Relaxed structures from a DFT study of these cases:
- MoF6 adsorbed on a full inhibitor layer of butanethiol (bound by BuSH → C4H9S* + ½ H2; 6.1 per nm²) on bare W(110)
- the reaction MoF6 → MoF5* + F* at a full inhibitor layer of butanethiol (bound by BuSH → C4H9S* + ½ H2; 6.1 per nm²) on bare W(110)
- the reaction [C4H9S]* + MoF6 → F* + [C4H9S]MoF5* at a full inhibitor layer of butanethiol (bound by BuSH → C4H9S* + ½ H2; 6.1 per nm²) on bare W(110)
- MoF6 adsorbed on a full inhibitor layer of butanethiol (bound by BuSH → C4H9S* + ½ H2; 6.1 per nm²), less one molecule per cell, on bare W(110)
- the reaction MoF6 → MoF5* + F* at a full inhibitor layer of butanethiol (bound by BuSH → C4H9S* + ½ H2; 6.1 per nm²), less one molecule per cell, on bare W(110)

They can include metastable forms and reference structures, such as a clean host or a free molecule. Learned potentials proposed many of the starting structures, and made any amorphous part.

A slab (C32H72S8W84), relaxed in r2SCAN+rVV10 with the first 42 atoms held:
196
Lattice="12.9382 0 0 -5.9863 11.47 0 0 0 27.5" pbc="T T F"
W 3.862 0.273 6
W 11.586 0.819 6
W 6.373 1.365 6
W 1.159 1.912 6
W 8.883 2.458 6
W 3.669 3.004 6
W -1.545 3.55 6
W 6.179 4.096 6
W 0.965 4.643 6
W 8.69 5.189 6
W 3.476 5.735 6
W -1.738 6.281 6
W 5.986 6.827 6
W 0.772 7.374 6
W 8.497 7.92 6
W 3.283 8.466 6
W -1.931 9.012 6
W 5.793 9.558 6
W 0.579 10.104 6
W -4.635 10.651 6
W 3.09 11.197 6
W 0 0 8.235
W 7.724 0.546 8.235
W 2.51 1.092 8.235
W 10.235 1.639 8.235
W 5.021 2.185 8.235
W -0.193 2.731 8.235
W 7.531 3.277 8.235
W 2.317 3.823 8.235
W 10.042 4.37 8.235
W 4.828 4.916 8.235
W -0.386 5.462 8.235
W 7.338 6.008 8.235
W 2.124 6.554 8.235
W -3.09 7.101 8.235
W 4.635 7.647 8.235
W -0.579 8.193 8.235
W 7.145 8.739 8.235
W 1.931 9.285 8.235
W -3.283 9.832 8.235
W 4.441 10.378 8.235
W -0.772 10.924 8.235
W 3.876 0.285 10.479
W 11.582 0.82 10.472
W 6.38 1.367 10.476
W 1.168 1.91 10.486
W 8.878 2.465 10.466
W 3.679 3.012 10.465
W -1.538 3.565 10.472
W 6.162 4.09 10.478
W 0.953 4.628 10.472
W 8.688 5.178 10.46
W 3.465 5.729 10.495
W -1.754 6.286 10.468
W 5.982 6.827 10.463
W 0.756 7.352 10.486
W 8.492 7.922 10.461
W 3.275 8.465 10.454
W -1.923 9.003 10.466
W 5.796 9.568 10.489
W 0.586 10.103 10.457
W -4.624 10.655 10.461
W 3.108 11.199 10.462
W 7.738 0.535 12.636
W 2.512 1.098 12.605
W -0.239 2.678 12.606
W 4.831 4.919 12.649
W 7.325 6.008 12.644
W 2.158 6.612 12.604
W -3.106 7.106 12.64
W 7.164 8.744 12.61
W 1.941 9.271 12.606
W 4.427 10.352 12.645
W -0.768 10.868 12.639
W 10.226 1.635 12.658
W 7.549 3.302 12.676
W 10.012 4.349 12.674
W 4.623 7.648 12.691
W -0.54 8.231 12.661
W -3.274 9.821 12.655
W 5.028 2.173 12.759
W 2.312 3.822 12.771
W -0.419 5.466 12.765
W 6.952 11.434 12.767
S 0.511 4.002 14.424
S 11.187 0.319 14.525
S 6.131 0.702 14.47
S -1.517 6.829 14.507
S 6.346 7.318 14.47
S -4.215 11.185 14.521
S 4.032 3.603 14.563
S 8.88 3.503 14.723
H -0.447 8.767 15.543
H 4.26 9.823 15.645
H 1.768 1.793 15.698
H 7.668 5.379 15.687
H 4.735 5.674 15.659
H 7.046 9.325 15.687
C 2.246 0.845 15.941
H 3.326 0.991 15.894
C -0.724 7.782 15.921
H 8.185 7.976 15.863
C 7.129 8.258 15.901
H -1.412 2.774 16.026
C 4.662 4.641 15.999
C 8.541 4.811 16.009
H 9.399 5.487 15.996
C 4.629 10.784 16.011
H 0.194 7.225 16.134
H -1.191 10.989 16.121
H 8.665 0.16 16.195
H 5.665 4.247 16.179
H 0.547 10.649 16.248
C -0.197 11.444 16.157
C 0.317 4.023 16.263
H 1.101 3.365 16.64
H -1.766 4.402 16.56
H 0.549 5.044 16.574
H 5.54 10.624 16.596
C -1.067 3.571 16.692
C 9.584 0.1 16.79
H 9.932 1.131 16.906
H -2.478 8.552 16.88
H 2.788 4.974 16.968
H 5.205 1.826 17.066
C -1.665 7.849 17.104
H 5.383 8.075 17.125
H 0.688 0.117 17.21
C 5.928 1.02 17.243
H 6.919 1.482 17.176
C 3.748 4.502 17.198
C 6.457 7.863 17.197
C 1.773 0.272 17.26
H 6.542 6.779 17.33
H -2.141 6.873 17.258
H 8.942 3.245 17.435
H 3.539 3.442 17.39
C 8.352 4.168 17.379
H -3.771 10.748 17.412
H 7.309 3.857 17.506
H 1.889 9.482 17.488
H 3.503 8.843 17.735
C -1.091 3.077 18.141
C 2.771 9.549 18.131
H -0.545 2.128 18.198
H -0.4 9.195 18.2
C 3.322 10.97 18.169
H 1.656 2.154 18.301
H 4.535 6.196 18.262
H 6.914 9.659 18.29
H 10.814 2.844 18.414
H 9.831 5.299 18.432
H 8.257 6.054 18.423
C -0.946 8.267 18.383
C 7.038 8.578 18.412
C 2.099 1.165 18.453
H 3.179 1.329 18.501
C 4.33 5.141 18.456
C 8.761 5.087 18.525
H 8.12 8.402 18.45
C 5.719 0.447 18.643
H -0.187 7.513 18.627
H 8.605 0.155 18.696
H 5.298 4.677 18.682
H -1.243 11.42 18.694
H 4.248 10.989 18.757
H 0.475 11.135 18.829
H 0.56 4.223 18.975
C -0.506 4.06 19.147
H -1 5.035 19.082
H 2.484 9.203 19.127
H -2.64 9.221 19.332
H 2.465 5.558 19.475
H 5.088 2.31 19.558
C -1.896 8.452 19.557
C 5.822 1.516 19.721
H 6.811 1.98 19.709
C 3.4 5.021 19.656
C 6.393 8.13 19.717
H 5.317 8.323 19.706
H 0.517 0.45 19.753
C 1.601 0.587 19.771
H -2.439 7.528 19.777
H 3.146 3.977 19.86
C 8.476 4.499 19.899
H 6.534 7.058 19.878
H 8.973 3.532 20.022
H 7.405 4.338 20.044
H -3.936 11.08 19.966
H -0.62 3.697 20.171
H -1.366 8.756 20.461
H 1.842 1.241 20.612
H 3.853 5.439 20.557
H 6.818 8.657 20.575
H 5.655 1.103 20.718
H 8.825 5.156 20.699

A slab (C32F6H72MoS8W84, net moment 1.2 μB), relaxed in r2SCAN+rVV10 with the first 42 atoms held:
203
Lattice="12.9382 0 0 -5.9863 11.47 0 0 0 30" pbc="T T F"
W 3.862 0.273 6
W 11.586 0.819 6
W 6.373 1.365 6
W 1.159 1.912 6
W 8.883 2.458 6
W 3.669 3.004 6
W -1.545 3.55 6
W 6.179 4.096 6
W 0.965 4.643 6
W 8.69 5.189 6
W 3.476 5.735 6
W -1.738 6.281 6
W 5.986 6.827 6
W 0.772 7.374 6
W 8.497 7.92 6
W 3.283 8.466 6
W -1.931 9.012 6
W 5.793 9.558 6
W 0.579 10.104 6
W -4.635 10.651 6
W 3.09 11.197 6
W 0 0 8.235
W 7.724 0.546 8.235
W 2.51 1.092 8.235
W 10.235 1.639 8.235
W 5.021 2.185 8.235
W -0.193 2.731 8.235
W 7.531 3.277 8.235
W 2.317 3.823 8.235
W 10.042 4.37 8.235
W 4.828 4.916 8.235
W -0.386 5.462 8.235
W 7.338 6.008 8.235
W 2.124 6.554 8.235
W -3.09 7.101 8.235
W 4.635 7.647 8.235
W -0.579 8.193 8.235
W 7.145 8.739 8.235
W 1.931 9.285 8.235
W -3.283 9.832 8.235
W 4.441 10.378 8.235
W -0.772 10.924 8.235
W 8.867 2.468 10.44
W 8.494 7.91 10.431
W -4.625 10.647 10.444
W 3.878 0.3 10.481
W 11.577 0.809 10.479
W 6.377 1.366 10.451
W 1.149 1.906 10.514
W 3.671 3.007 10.452
W -1.525 3.556 10.495
W 6.161 4.08 10.472
W 0.963 4.629 10.504
W 8.691 5.172 10.454
W 3.468 5.732 10.484
W -1.744 6.288 10.457
W 5.991 6.813 10.453
W 0.769 7.361 10.502
W 3.286 8.456 10.465
W -1.916 9.015 10.463
W 5.791 9.566 10.495
W 0.568 10.107 10.469
W 3.108 11.176 10.46
W 7.743 0.572 12.593
W 2.513 1.093 12.632
W 10.185 1.601 12.59
W 4.821 4.902 12.631
W 7.333 5.997 12.613
W -3.123 7.108 12.612
W 7.174 8.736 12.611
W 1.912 9.292 12.646
W -3.338 9.818 12.557
W -0.252 2.684 12.749
W 7.561 3.307 12.684
W 2.322 3.8 12.716
W 10 4.378 12.654
W 4.66 7.602 12.682
W -0.64 8.224 12.688
W -0.735 10.948 12.662
W 6.966 11.395 12.74
W 5.011 2.171 12.754
W -0.452 5.504 12.753
W 2.16 6.634 12.757
W 4.438 10.317 12.778
F -0.934 9.644 14.299
S 11.638 1.072 14.395
S 0.618 4.131 14.402
S 6.421 7.339 14.436
S 6.272 0.896 14.487
S 4.11 3.598 14.547
S -1.511 6.806 14.517
S -4.202 11.065 14.506
S 8.899 3.62 14.731
F 1.667 9.636 14.669
F 1.914 6.566 14.884
Mo 3.124 8.236 14.908
F 4.315 9.946 14.945
H 3.38 0.986 15.731
H 1.757 1.682 15.696
H 0.044 8.267 15.698
H 6.872 9.368 15.66
H 5.383 5.25 15.779
H 7.701 5.455 15.795
H 8.186 8.181 15.793
C 2.322 0.768 15.882
H 9.453 5.621 15.942
F 4.223 6.997 15.918
C 7.105 8.327 15.887
C 5.022 4.259 16.041
C 8.619 4.92 16.03
C -0.649 7.498 16.028
H -1.019 11.118 16.124
C 5.961 0.097 16.157
H 9.456 0.119 16.192
C 11.517 0.669 16.218
H -1.42 3.342 16.247
H 5.856 3.563 16.153
C 0.575 4.142 16.238
H 0.716 10.768 16.19
H 5.882 11.11 16.272
H 9.74 1.827 16.434
H -0.066 6.667 16.419
H 1.19 3.291 16.536
H 1.115 5.05 16.507
H -2.173 8.877 16.635
C 10.096 0.834 16.714
H 12.225 1.333 16.718
H -1.333 5.013 16.729
C -0.822 4.052 16.825
F 2.503 8.624 16.756
H 3.316 5.05 17.03
C -1.633 8.016 17.047
C 2.009 0.152 17.23
H 7.077 1.628 17.163
C 4.096 4.31 17.234
C 6.574 7.896 17.237
C 6.135 1.083 17.292
H 5.332 1.827 17.274
H 6.646 6.807 17.324
H -2.388 7.256 17.277
H 5.512 8.134 17.319
H -3.423 10.684 17.347
H -5.035 11.348 17.251
H 3.609 3.337 17.374
C 8.575 4.271 17.409
H 9.276 3.431 17.45
H 7.583 3.84 17.58
H -0.185 9.213 18.082
H 3.654 9.955 18.137
C 9.969 0.63 18.226
H 1.908 2.08 18.192
C -0.772 3.633 18.296
H 8.415 8.314 18.29
C -0.882 8.406 18.319
H 7.277 9.636 18.29
C 2.3 1.08 18.409
H -0.291 2.651 18.374
H 9.965 5.536 18.447
H 5.305 5.672 18.365
H 8.328 6.145 18.443
C 7.348 8.548 18.379
H 8.946 0.902 18.507
H 3.382 1.202 18.528
C 4.832 4.698 18.512
C 8.916 5.232 18.543
H 5.318 10.414 18.505
C 6.139 0.375 18.645
H -0.25 7.57 18.63
H -1.795 3.496 18.653
H 5.638 3.979 18.698
C 4.272 10.676 18.679
H 0.974 11.121 18.665
H -0.769 11.263 18.75
H 10.623 1.332 18.754
H 0.979 4.792 18.879
C -0.051 4.621 19.2
H -0.561 5.587 19.202
H -2.459 9.632 19.164
C -1.809 8.803 19.457
H 0.592 0.511 19.616
H 3.154 5.542 19.582
C 1.68 0.578 19.707
H 7.16 1.958 19.724
C 3.907 4.762 19.718
H -2.458 7.971 19.745
C 6.824 8.122 19.745
H 4.085 10.561 19.75
C 6.262 1.341 19.815
H 5.766 8.375 19.847
H 5.403 2.016 19.863
H 3.382 3.813 19.867
C 8.685 4.621 19.919
H 6.917 7.043 19.887
H 9.24 3.685 20.035
H -3.941 11.052 19.966
H 7.626 4.394 20.071
H -0.018 4.261 20.23
H -1.249 9.116 20.341
H 1.907 1.244 20.541
H 4.457 4.987 20.634
H 7.369 8.614 20.554
H 8.998 5.298 20.716
H 6.318 0.808 20.766
